Computed values

compound	space group	case	method	remark	result	measured
SSeZn2	P-4m2	(001)-plane biaxial strain: -1%	DFT-PBEsol	-	calculated direct gap Eg,dir 1.547 eV	-
CoZnTe2	R3m	+3% uniaxial strain along [1-100]	DFT-PBE	-	magnetic moment 0.5 μB/atom	-
N4OSTi4	Cm	[001], [010] shear strain component = +2.25%	DFT-PBEsol	-	electron effective mass m* 1.01 mₑ	-
NbO6Pb2Ti	R3m	-	SevenNet-l3i5 (machine-learned potential)	-	V/N 13 Å^3/atom	-
Hf3N2Ti	Amm2	-	DFT-r2SCAN	-	electronic DOS in a window of about ±0.2 eV centered on the Fermi energy 0.406 states/eV per atom	-
Al2GaInN4	Pmm2	-	DFT-PBE	-	V/N 12 Å^3/atom	-
rock-salt lithium chloride	Fm-3m	(001)-plane biaxial strain: +2%	PET-MAD-S 1.6 (machine-learned potential)	-	min. optical phonon freq. at Γ (imag. as negative) 141.9 cm⁻¹	-
cubic CsSnCl3	Pm-3m	-	PET-OMat-S (machine-learned potential)	-	polycrystalline longitudinal sound velocity 3.223 km s⁻¹; polycrystalline transverse sound velocity 1.673 km s⁻¹; Debye temperature from elastic constants 169.1 K	-
CaCd2O4Zn	P1	-	DFT-PBE	-	formation energy per atom -1.6 eV/atom	-
Ge3S2Se	P-3m1	-	HSE06@PBE	doubtful: the step to a band edge, which was taken from another method's bands, may not hold here	calculated band gap Eg 0.0 eV	-
Al2AsP	P-4m2	-	DFT-PBEsol	-	min. optical phonon freq. at Γ (imag. as negative) 114.1 cm⁻¹; mean electronic dielectric constant ε∞ 8.907; n_avg (long-wavelength limit, mean over directions) 2.984	-
TiTa2Nb3N6	Cm	-	DFT-PBEsol	-	min. Ta–1NN distance 2.079 Å; longest Ta–X distance (X = first-shell neighbor) 2.252 Å	-
Hf2Ti3N5	I4/mmm	-	DFT-PBEsol	-	V/N 10 Å^3/atom	-
In3O6Sc	R3	ε_[11-20] = -1%, uniaxial	DFT (LDA)	doubtful	hole effective mass (harmonic mean over directions) 1.727 mₑ	-
rock-salt magnesium sulfide	Fm-3m	+2% equibiaxial strain in (001), other strain components zero	GW (G0W0@PBEsol)	-	calculated direct gap Eg,dir 4.824 eV	-
InO6Sc3	Cm	(010)-plane biaxial strain: +1.2%	DFT-PBE	-	V/N 13 Å^3/atom	-
Al2GaN5Sc2	R3m	with the lattice vectors of In2GaAl2N5	DFT (LDA)	-	hole effective mass (harmonic mean over directions) 0.725 mₑ	-
Hf2Sn2PI	P4mm	-	DFT-PBE	-	calculated band gap Eg 0.0 eV	-
Co7Hf6Zn16	Fm-3m	-	DFT-PBE	-	magnetic moment 0.1 μB/atom	-
HfMoS4	P-4m2	with the lattice vectors of HfZrS4	DFT-PBE	-	magnetic moment 0.3 μB/atom	-
AlBN2	Pm	+2.4% equibiaxial strain in (001), other strain components zero	HSE06@PBE	-	calculated band gap Eg 2.9 eV	-
Co2CrCuO4	C2/m	-	PET-OMat-S (machine-learned potential)	-	V/N 11 Å^3/atom	-
B1 zinc sulfide	-	-	CHGNet 0.3.0 (machine-learned potential)	-	polycrystalline longitudinal sound velocity 5.141 km s⁻¹; polycrystalline transverse sound velocity 2.501 km s⁻¹; Debye temperature from elastic constants 327.1 K	ZnS (phase not stated): Debye temperature = 315 K (calorimetric, low-temperature limit); ZnS (sphalerite, F-43m): longitudinal speed of sound = 5.38 km/s (isotropic polycrystalline average), transverse speed of sound = 2.56 km/s (mean value for mineral)
C2N3Zr5	C2/m	-	DFT-r2SCAN	-	V/N 12 Å^3/atom	-